DFT results

## HfO2(-111) (monoclinic, hydroxylated, terminal OH 2.3/nm², bridging OH 2.3/nm²), reaction Ru(tmm)(CO)3 → RuC7H6O3* (in which the surface's O-H bond parts; Ru(tmm)(CO)3 = tricarbonyl(trimethylenemethane)ruthenium) at a full inhibitor layer of (dimethylamino)trimethylsilane (bound by SiMe3(NMe2) + H* → SiC3H9* + C2H7N; 3.1 per nm²), less one molecule per cell,, at a gas pressure of 10 Pa, in a 1.31 nm² simulation cell
transition-state theory on HSE06-D3(BJ)//r2SCAN+rVV10 results
remark: not checked against measurements; the reference layer relaxed to a lower form; with estimated vibrations
Arrhenius activation energy referenced to the adsorbed state at 250 °C: 0.98 eV
common logarithm of the forward reaction rate coefficient (per second, from the adsorbed state) at 250 °C: 3.6
log k_b (base 10, backward reaction, s⁻¹) at 250 °C: 4.0
log10 of the one-way (forward) rate per site in s⁻¹ at 250 °C, with no reverse reaction: -6.1

## wurtzite CoO(0001) with 5.7 bridging OH per nm² (a model of cobalt's native oxide), reaction O-H* + Ru(cymene)(chd) → O-Ru(chd)(cymene·H)* (Ru(cymene)(chd) = (1,3-cyclohexadiene)(p-cymene)ruthenium), 1.40 nm² cell
rev-vdW-DF2//r2SCAN+rVV10 results
remark: r2SCAN+rVV10 missed its lab check on barriers; a lower path may exist; this method nearly closes the oxide's gap
E_a from the adsorbed state: 1.70 eV
transition-state level, with the zero of energy at the separated reactants: 0.75 eV

## clean W(110) surface, MoO2Br2 adsorbed on a full inhibitor layer of bis(dimethylamino)dimethylsilane (bound by SiMe2(NMe2)2 → SiC4H12N* + C2H6N*; 1.3 per nm²), less one molecule per cell,, simulation cell cross-section 1.48 nm²
rev-vdW-DF2//r2SCAN+rVV10 results
remark: not checked against measurements
energy of molecular adsorption, with negative values meaning bound: -4.03 eV

## amorphous SiO2 with 4.1×10¹⁴ OH/cm², reaction [C6H5O]* + Ru(EtCp)2 → EtCp* + [C6H5O]Ru(EtCp) (Ru(EtCp)2 = bis(ethylcyclopentadienyl)ruthenium) at a full inhibitor layer of phenol (bound by phenol + OH* → C6H5O* + H2O; 4.1 per nm²), less one molecule per cell,, simulation cell cross-section 1.45 nm²
ωB97M-V//r2SCAN+rVV10 results
remark: not checked against measurements; from a constrained structure, not a true saddle; one patch of a glass that a learned potential made; the slab has a lower form
transition-state level, with the zero of energy at the separated reactants: 3.62 eV
E_a from the adsorbed state: 4.70 eV

## (2×1)-reconstructed Si0.5Ge0.5(100) with each dimer atom capped by one Cl, PH3 adsorbed, simulation cell cross-section 1.22 nm²
rev-vdW-DF2//r2SCAN+rVV10 results
remark: not checked against measurements; one random arrangement of the alloy
energy of molecular adsorption, with negative values meaning bound: -0.14 eV

## hydroxylated m-ZrO2(-111) with 4.5 bridging OH/nm², tetrakis(dimethylamido)zirconium adsorbed on a full inhibitor layer of butanethiol (bound by BuSH + OH* → C4H9S* + H2O; 3.0 per nm²), at a gas pressure of 10 Pa, in a 1.33 nm² simulation cell
transition-state theory on r2SCAN+rVV10 results
remark: not checked against measurements; with estimated vibrations
lg θ_eq for molecular adsorption at 250 °C, with no reactions considered: -12.4

## TiN (100), bare, reaction [C4H10N]* + Mo(CO)6 → [C4H10N]Mo(CO)5* + CO at a full inhibitor layer of butylamine (bound by BuNH2 → C4H10N* + ½ H2; 5.6 per nm²), at a gas pressure of 10 Pa, in a 1.78 nm² simulation cell
transition-state theory on optB88-vdW//r2SCAN+rVV10 results
remark: not checked against measurements; from a constrained structure, not a true saddle; its electronic state is in doubt; with estimated vibrations
Arrhenius activation energy referenced to the adsorbed state at 250 °C: 3.94 eV
common logarithm of the forward reaction rate coefficient (per second, from the adsorbed state) at 250 °C: -27.3

## bare (010) surface plane of NiSi (Pnma indexing, shortest cell edge along b), reaction Hf(NEtMe)4 → Hf(NEtMe)3* + NEtMe* (with further changes of bonds; Hf(NEtMe)4 = tetrakis(ethylmethylamido)hafnium), simulation cell cross-section 2.26 nm²
optB88-vdW//r2SCAN+rVV10 results
remark: r2SCAN+rVV10 missed its lab check on barriers; other bonds change too; the saddle may be that of another motion; the slab has a lower form
E_a from the adsorbed state: 1.20 eV
transition-state level, with the zero of energy at the separated reactants: -1.31 eV

## clean Cu(111) surface, reaction [CH3S]* + Ru(tmm)(CO)3 → [CH3S]Ru(tmm)(CO)2* + CO (Ru(tmm)(CO)3 = tricarbonyl(trimethylenemethane)ruthenium) at a full inhibitor layer of methanethiol (bound by MeSH → CH3S* + ½ H2; 6.1 per nm²), less one molecule per cell,, at a gas pressure of 10 Pa, in a 1.48 nm² simulation cell
transition-state theory on optB88-vdW//r2SCAN+rVV10 results
remark: not checked against measurements; the separated products may be too high; with estimated vibrations
log10 of the desorption rate constant of the gaseous product in s⁻¹ at 250 °C: 7.7

## clean Ru(0001) surface, reaction Ru(EtCp)2 → C14H17Ru* + H* (by C-H scission; Ru(EtCp)2 = bis(ethylcyclopentadienyl)ruthenium) at a full inhibitor layer of (diethylamino)trimethylsilane (bound by SiMe3(NEt2) → SiC7H18N* + ½ H2; 1.9 per nm²), simulation cell cross-section 1.57 nm²
rev-vdW-DF2//r2SCAN+rVV10 results
remark: not checked against measurements; the inhibitors move aside, over an unknown barrier
transition-state level, with the zero of energy at the separated reactants: 0.73 eV
E_a from the adsorbed state: 1.29 eV
shift of the transition-state energy by the inhibitor, inhibited less uninhibited surface, each at its best site: 2.57 eV
ΔE, separated reactants → adsorbed products: 0.00 eV

## clean Co(0001) surface, reaction Ru(tmm)(CO)3 → Ru(tmm)(CO)2* + CO* (Ru(tmm)(CO)3 = tricarbonyl(trimethylenemethane)ruthenium) at a full inhibitor layer of butylphosphonic acid (bound by BuPO3H2 → PC4H10O3* + ½ H2; 5.4 per nm²), less one molecule per cell,, simulation cell cross-section 1.47 nm²
r2SCAN+rVV10 results
remark: not checked against measurements; the inhibitors move aside, over an unknown barrier; the top may be a constrained point on the way into the layer
transition-state level, with the zero of energy at the separated reactants: 3.70 eV
shift of the transition-state energy by the inhibitor, inhibited less uninhibited surface, each at its best site: 6.37 eV

## NiAl (110), bare, reaction [C4H9S]* + Hf(NMe2)4 → NMe2* + [C4H9S]Hf(NMe2)3 (Hf(NMe2)4 = tetrakis(dimethylamido)hafnium) at a full inhibitor layer of butanethiol (bound by BuSH → C4H9S* + ½ H2; 6.5 per nm²), at a gas pressure of 10 Pa, in a 0.92 nm² simulation cell
transition-state theory on optB88-vdW//r2SCAN+rVV10 results
remark: not checked against measurements; a surface atom is drawn up, over an unknown barrier; the separated products may be too high; with estimated vibrations
Arrhenius activation energy for desorption of the gaseous product at 250 °C: 1.49 eV
log10 of the desorption rate constant of the gaseous product in s⁻¹ at 250 °C: 8.7

## OH-terminated wurtzite ZnO(0001) with a bridging hydroxyl density of 5.6 nm⁻², reaction O-[C3H9Si]* + Ru(EtCp)2 → O-Ru(EtCp)* + [C3H9Si]EtCp (Ru(EtCp)2 = bis(ethylcyclopentadienyl)ruthenium) at a full inhibitor layer of (dimethylamino)trimethylsilane (bound by SiMe3(NMe2) + H* → SiC3H9* + C2H7N; 2.8 per nm²), at a gas pressure of 10 Pa, in a 1.44 nm² simulation cell
transition-state theory on r2SCAN+rVV10 results
remark: not checked against measurements; from a constrained structure, not a true saddle; the polar slab has an unscreened field; with estimated vibrations
log10 A (s⁻¹), reaction from the adsorbed state, 250 °C: 13.6
common logarithm of the forward reaction rate coefficient (per second, from the adsorbed state) at 250 °C: -43.2

## amorphous WO3 with 4.1 OH per nm² (a model of tungsten's native oxide), carrying the product of O-H* + Ru(dmpd)2 → O-Ru(dmpd)* + Hdmpd, reaction Ru(dmpd)* + H2 → RuH* + Hdmpd, simulation cell cross-section 1.46 nm²
HSE06-D3(BJ)//r2SCAN+rVV10 results
remark: not checked against measurements; one patch of a glass that a learned potential made; the precursor's own reaction is doubtful
E_a from the adsorbed state: 0.40 eV
transition-state level, with the zero of energy at the separated reactants: -0.19 eV
ΔE, separated reactants → adsorbed products: -0.40 eV

## disordered RuO2 layer on Ru(0001), with 3.8 OH per nm² (a model of ruthenium's native oxide), reaction C4H9S* + H2 → BuSH + H* at a full inhibitor layer of butanethiol (bound by BuSH + OH* → C4H9S* + H2O; 3.8 per nm²), 1.57 nm² cell, gas at 10 Pa
transition-state theory on optB88-vdW//r2SCAN+rVV10 results
remark: r2SCAN+rVV10 missed its lab check on layers' densities and losses; a structure isn't fully relaxed; its electronic state is in doubt; one patch of a glass that a learned potential made; other bonds change too
log k_b (base 10, backward reaction, s⁻¹) at 250 °C: 5.5
Arrhenius activation energy for desorption of the gaseous product at 250 °C: 1.80 eV
log10 of the desorption rate constant of the gaseous product in s⁻¹ at 250 °C: 1.8

## bare C54-phase TiSi2(001), reaction MoCl5 → MoCl4* + Cl* at a full inhibitor layer of bis(dimethylamino)dimethylsilane (bound by SiMe2(NMe2)2 → SiC4H12N* + C2H6N*; 1.3 per nm²), less one molecule per cell,, simulation cell cross-section 1.57 nm²
rev-vdW-DF2//r2SCAN+rVV10 results
remark: not checked against measurements; its electronic state is in doubt; the slab has a lower form
transition-state level, with the zero of energy at the separated reactants: -7.20 eV
E_a from the adsorbed state: 0.11 eV
shift of the transition-state energy by the inhibitor, inhibited less uninhibited surface, each at its best site: -0.40 eV
ΔE, separated reactants → adsorbed products: -7.48 eV

## (2×1)-reconstructed Si(100) with each dimer capped by one OH and one H (OH groups all on the same side of the row), reaction O-H* + Hf(MeCp)2Me(OMe) → O-Hf(MeCp)2Me* + MeOH (Hf(MeCp)2Me(OMe) = methoxo(methyl)bis(methylcyclopentadienyl)hafnium), at a gas pressure of 10 Pa, in a 1.18 nm² simulation cell
transition-state theory on ωB97M-V//r2SCAN+rVV10 results
remark: not checked against measurements
Arrhenius activation energy for desorption of the gaseous product at 250 °C: 0.61 eV
log10 of the desorption rate constant of the gaseous product in s⁻¹ at 250 °C: 11.2

## hexagonal La2O3(0001) surface with a hydroxyl density of 10.0 OH/nm², reaction HfCl4 → HfCl3* + Cl* at a full inhibitor layer of butanethiol (bound by BuSH + OH* → C4H9S* + H2O; 5.8 per nm²), simulation cell cross-section 1.20 nm²
rev-vdW-DF2//r2SCAN+rVV10 results
remark: not checked against measurements; an unconfirmed saddle; the inhibitors move aside, over an unknown barrier; the slab has a lower form; the surface has many forms, and lower ones may exist
transition-state level, with the zero of energy at the separated reactants: 2.15 eV
E_a from the adsorbed state: 2.46 eV
shift of the transition-state energy by the inhibitor, inhibited less uninhibited surface, each at its best site: 4.88 eV

## NH2/OH/NH-terminated amorphous Si2N2O (1.7, 3.4 and 3.4 groups/nm², respectively), reaction N-H* + Hf(OtBu)4 → N-Hf(OtBu)3* + tBuOH (Hf(OtBu)4 = tetrakis(tert-butoxo)hafnium), at a gas pressure of 10 Pa, in a 1.18 nm² simulation cell
transition-state theory on optB88-vdW//r2SCAN+rVV10 results
remark: r2SCAN+rVV10 missed its lab check on sticking probabilities; a lower, reacted state exists; crowded by its periodic images; its edge-sharing tetrahedra may be unusually reactive; one patch of a glass that a learned potential made; the slab has a lower form; with estimated vibrations
common logarithm of the forward reaction rate coefficient (per second, from the adsorbed state) at 250 °C: 7.1

## Mo native oxide, modeled as a-MoO3 with 4.1 OH/nm², reaction O-[C4H12NSi]* + Ru(EtCp)2 → O-Ru(EtCp)* + [C4H12NSi]EtCp (Ru(EtCp)2 = bis(ethylcyclopentadienyl)ruthenium) at a full inhibitor layer of bis(dimethylamino)dimethylsilane (bound by SiMe2(NMe2)2 + H* → SiC4H12N* + C2H7N; 2.0 per nm²), simulation cell cross-section 1.46 nm²
rev-vdW-DF2//r2SCAN+rVV10 results
remark: not checked against measurements; a structure isn't fully relaxed; from a constrained structure, not a true saddle; one patch of a glass that a learned potential made
transition-state level, with the zero of energy at the separated reactants: 2.43 eV
E_a from the adsorbed state: 3.12 eV

## amorphous InGaZnO4 with 6.9×10¹⁴ OH/cm², reaction Ru(dmbd)(CO)3 → RuC9H10O3* (in which its C bonds to the surface's O; Ru(dmbd)(CO)3 = tricarbonyl(2,3-dimethylbutadiene)ruthenium), at a gas pressure of 10 Pa, in a 1.16 nm² simulation cell
transition-state theory on optB88-vdW//r2SCAN+rVV10 results
remark: r2SCAN+rVV10 missed its lab check on sticking probabilities; one patch of a glass that a learned potential made; the slab has a lower form; with estimated vibrations
Arrhenius activation energy referenced to the adsorbed state at 250 °C: 0.93 eV
common logarithm of the forward reaction rate coefficient (per second, from the adsorbed state) at 250 °C: 2.7
log k_b (base 10, backward reaction, s⁻¹) at 250 °C: 7.0
log10 of the one-way (forward) rate per site in s⁻¹ at 250 °C, with no reverse reaction: -2.5

## amorphous TiO2 with 4.1 OH per nm², reaction Ru(C6H6)(chd) → Ru(C6H6)* + chd (Ru(C6H6)(chd) = (benzene)(1,3-cyclohexadiene)ruthenium), 1.46 nm² cell, gas at 10 Pa
transition-state theory on HSE06-D3(BJ)//r2SCAN+rVV10 results
remark: r2SCAN+rVV10 missed its lab check on sticking probabilities; a higher saddle may lie on the way; a lower path may exist; an upper limit; its electronic state is in doubt; one patch of a glass that a learned potential made
common logarithm of the forward reaction rate coefficient (per second, from the adsorbed state) at 250 °C: -1.5

## Mo(110) with a (2×1) overlayer of 0.5 ML O in threefold hollow sites, bis(ethylcyclopentadienyl)ruthenium adsorbed on a full inhibitor layer of butanethiol (bound by BuSH → C4H9S* + ½ H2; 5.0 per nm²), at a gas pressure of 10 Pa, in a 1.82 nm² simulation cell
transition-state theory on rev-vdW-DF2//r2SCAN+rVV10 results
remark: not checked against measurements; with estimated vibrations
lg θ_eq for molecular adsorption at 250 °C, with no reactions considered: -8.4

## bare Ir(111), reaction MoO2Cl2 → MoO2Cl* + Cl* at a full inhibitor layer of (dimethylamino)trimethylsilane (bound by SiMe3(NMe2) → SiC5H14N* + ½ H2; 1.9 per nm²), 1.59 nm² cell, gas at 10 Pa
transition-state theory on r2SCAN+rVV10 results
remark: not checked against measurements; from a constrained structure, not a true saddle; the inhibitors move aside, over an unknown barrier; the product can fall back, so it assumes a further step that takes 1 s; the top may be a constrained point on the way into the layer; with estimated vibrations
lg(r_net / s⁻¹) per site, competing pathways excluded, T = 250 °C: 0.5
lg(r_net / s⁻¹) per site, competing pathways excluded, T = 400 °C: -2.4
lg(r_net / s⁻¹) per site, competing pathways excluded, T = 550 °C: -4.4

## clean Pt(111) surface, reaction C2H3O2* + H2O → AcOH + OH* at a full inhibitor layer of acetic acid (bound by AcOH → C2H3O2* + ½ H2; 7.2 per nm²), at a gas pressure of 10 Pa, in a 1.67 nm² simulation cell
transition-state theory on r2SCAN+rVV10 results
remark: this method missed its lab check on layers' densities and losses
Arrhenius activation energy for desorption of the gaseous product at 250 °C: 1.12 eV
log10 of the attempt frequency for desorption of the volatile product in s⁻¹ at 250 °C: 17.0
log10 of the desorption rate constant of the gaseous product in s⁻¹ at 250 °C: 6.2

## bare WC(0001), W termination, tricarbonyl(trimethylenemethane)ruthenium adsorbed, at a gas pressure of 10 Pa, in a 0.88 nm² simulation cell
transition-state theory on optB88-vdW//r2SCAN+rVV10 results
remark: not checked against measurements; the adsorbed molecule has a nearly broken bond
lg θ_eq for molecular adsorption at 250 °C, with no reactions considered: 0.0

## bare cubic TaN(100), distorted, bis(ethylbenzene)molybdenum adsorbed, 1.54 nm² cell
r2SCAN+rVV10 results
remark: a structure isn't fully relaxed; the adsorbed molecule has a nearly broken bond; the ideal slab's distortion is peculiar to this cell
shortest distance from the molecule's C to the surface's Ta: 2.19 angstrom
shortest distance from the molecule's Mo to the surface's N: 2.15 angstrom
shortest distance from the molecule's H to the surface's Ta: 1.98 angstrom
max. Δd/d_0 of the molecule's Mo-C bonds on adsorption: 70 %
adsorbate net charge from Bader analysis: -0.86 e

## a-Si3N4 with an areal density of 4.3 per nm² for NH2 and 4.3 per nm² for NH, bis(ethylcyclopentadienyl)ruthenium adsorbed on a full inhibitor layer of (3-aminopropyl)triethoxysilane (bound by APTES → SiC9H22NO3* + H*; 1.7 per nm²), less one molecule per cell,, at a gas pressure of 10 Pa, in a 1.16 nm² simulation cell
transition-state theory on ωB97M-V//r2SCAN+rVV10 results
remark: not checked against measurements; one patch of a glass that a learned potential made; the slab has a lower form; with estimated vibrations
lg θ_eq for molecular adsorption at 250 °C, with no reactions considered: -1.9